Computed values

DFT-PBEsol predicts that a two-dimensional crystal of SbAs$_3$P$_3$I$_3$ (remark: doubtful: it includes the strain energy of another functional's geometry) has a mixing energy relative to isostructural As$_4$P$_3$I$_3$ and Sb$_4$P$_3$I$_3$ sheets of 31.47 meV/atom.